Computed values

Formula	Case	Functional	Remark	Mg 2p core-level binding energy shift relative to substitutional Mg on the C site in charge state -2 [eV]	Initial-state Mg 2p binding-energy shift with respect to the Mg_C defect with charge -2 [eV]	Final-state component of the Mg 2p CLS (vs. Mg_C with q = -2) [eV]
cubic diamond (C)	Mg–Mg defect pair (Mg_{C}–Mg_{C}), charge -2, atom: Mg with 9 C at 1.82 to 2.11 Å and 1 Mg at 2.12 Å, part of the defect	r2SCAN ΔSCF	such values missed their lab check, which had only other elements; one k-point can split like atoms by about 0.3 eV; the frozen core may make Mg's shifts 10 to 20% too large	2.79	2.71	0.08